{"formula": "bare Ta(110) surface", "case": "surface Ta atom (bonded to 10 Ta, and to O of the adsorbate; 0.1 Å above the adsorbate-free surface's top heavy atom; one of 3 alike) beside reacted N2O (split into N2 (on Ta) and O (on Ta)), surface coverage 0.81 nm⁻²", "xc": "r²SCAN on r²SCAN+rVV10 geometries", "remark": "other products may be lower", "Bader charge on Ta in the ground state [e]": 0.30, "q_Bader(Ta) with the core hole (hole charge included) [e]": -0.38, "max–min spread in initial-state Ta 4f7/2 chemical shifts among like atoms [eV]": 0.12}
{"formula": "HZO (HfZrO4)", "sg": "Pc", "case": "Sr-Ta pair (SrHf–TaHf), polar orthorhombic phase, Hf and Zr in alternate (001) planes, charge -1, atom: Ta with 7 O at 1.86 to 2.25 Å, part of the defect", "xc": "DFT-r2SCAN", "ground-state Bader charge of Ta [e]": 2.91}